With r2SCAN, we obtain for Y12Co6Ni (Im-3) a d ln M/d ln V of 3.90 and a B of 48.3 GPa.